{"formula": "Mg and Si co-doped wurtzite AlN (25% and 25% of cation sites, respectively)", "case": "unstressed, disorder represented by a single Al24Mg12Si12N48 quasirandom cell", "xc": "DFT (LDA)", "remark": "the same calculation in r2SCAN+rVV10 missed its lab check", "kt^2 [%]": 8.4}